reaction AlH2(Me-amd)* → AlH2* + Me-amd* on Al-terminated θ-CuAl2(001), Me-amd: N,N'-dimethylacetamidinate by rev-vdW-DF2 (remark: DFT didn't follow the whole path) => Al-N distance in the transition state (breaking bond) 3.01 Å, magnitude of the transition state's imaginary frequency (rigid slab) 68 cm-1, net Bader charge on the adsorbate in the transition state -1.58 e, zero-point correction to the forward barrier 0.00 eV